DFT results

At the rev-vdW-DF2 level, SiHCl2 adsorbed on Ir(111) shows a shortest bond from adsorbate Si to surface Ir of 2.29 Å, a shortest bond from adsorbate Cl to surface Ir of 2.50 Å, a longest Cl-Si bond length within the adsorbate of 2.22 Å and a Si-H bond length within the adsorbate of 1.49 Å.